Simulation summary

Mg3HgZn4Se8 in #156 by DFT-HSE06 => computed smallest direct gap 1.542 eV